Calculated properties

Within HSE06, RaAc2O4 in Fd-3m is found to have a HSE06 Young's modulus of 73 GPa, an elastic shear modulus of 27 GPa, a bulk modulus of 83 GPa, a smallest directional shear modulus of 19.2 GPa and a k_min of 0.53 W/mK. Al3P3N8 in P4_332, #212 was studied in HSE06, where its HSE06 Young's modulus equals 621 GPa, its elastic shear modulus equals 265.8 GPa and its bulk modulus equals 312 GPa. Mg3VO4 in P2/m was studied in HSE06, where its HSE06 Young's modulus equals 302 GPa, its HSE06 shear modulus G equals 125 GPa, its B (HSE06) equals 172 GPa and its specific modulus equals 73.2 GPa cm³/g. Ge2SiO6 in Pnnm, #58 was studied in HSE06, where its HSE06 Young's modulus equals 425 GPa, its elastic shear modulus equals 171.6 GPa and its B (HSE06) equals 272 GPa. Ni4VO4(BO3) in P2/m, #10 was studied in HSE06, where its HSE06 Young's modulus equals 216 GPa, its HSE06 shear modulus G equals 82 GPa, its B (HSE06) equals 188 GPa and its maximum directional Young's modulus equals 281 GPa. Within HSE06, GeWO4 in C2/m, #12 is found to have a HSE06 Young's modulus of 378 GPa, a HSE06 shear modulus G of 148 GPa and a bulk modulus of 286 GPa. Within HSE06, TiB4O8 in Pnma, #62 is found to have a HSE06 Young's modulus of 315 GPa, a HSE06 shear modulus G of 128 GPa and a bulk modulus of 197 GPa.